ordered AlSb0.125As0.875 in F-43m, no. 216, Er_Al defect, site 16e of an ordered alloy, 4 As neighbours, ⟨d⟩ = 2.48 Å
functional: DD-RSH-CAM
nearest-neighbor Er-As distance (charge state 0): 2.72 Å
Er dopant offset from the lattice site at q = 0: 0.06 Å